Computed values

SevenNet-l3i5+D3(BJ) (machine-learned potential) gives ordered Hf0.5Zr0.5S2 [P-3m1] (+3% equibiaxial strain in (0001)) a volume of 22.8 Å³ per atom.

AM05 gives ordered PdIn1.25Ga0.75 [P-43m] (remark: doubtful: it includes the strain energy of another functional's geometry) a formation energy of -0.39 eV per atom.